Q: What does GGA-PBEsol give for RhNiAl2 (space group Pmma)?
A: The V/N is 12.5 Å3/atom.

Q: What does SCAN give for Co2GaGe (space group Fm-3m) (+0.75% strain applied along the [111] axis)?
A: The V/N is 11.7 Å3/atom.

Q: What does MACE-MPA-0 (machine-learned potential) give for Sc4RuCo (space group P4/mmm)?
A: The V/N is 19.6 Å3/atom.

Q: What does rMS-RPBEl give for AlNb2Mo (space group Immm)?
A: The V/N is 16.8 Å3/atom.